Computed values

crystal, case, functional, remark, ⁷¹Ga C_Q [MHz]
amorphous oxide of Ga and Zn in the atomic ratio 2:1, "Ga atom (bonded to 4 O; 3.61 Å from the defect) at interstitial H (charge +1; as a hydroxyl; nearest metals Ga at 2.3 Å, Zn at 2.6 Å, Zn at 2.6 Å, Ga at 3.0 Å and Zn at 3.3 Å)", HSE06 on r2SCAN geometries, such values missed their lab check; a learned potential made the glass, -19.8